Calculated properties

HSE06 ΔSCF on r2SCAN+rVV10 geometries predicts that a C atom (in C6H10; bonded to 2 H and 2 C; one of 2 alike) of reacted 3-hexyne (turned into C7H13 (with CH3 from the slab, on Si)) on CH3-terminated amorphous SiO2 (4.1 Si-CH3 nm⁻²) (coverage 0.69 per nm²) (remark: not checked against measurements; one small patch, and a learned potential made the glass; other products may be lower) has a core-level C 1s binding-energy shift (relative to C bonded to 2 H and 2 C in gaseous hexyne) of -1.84 eV.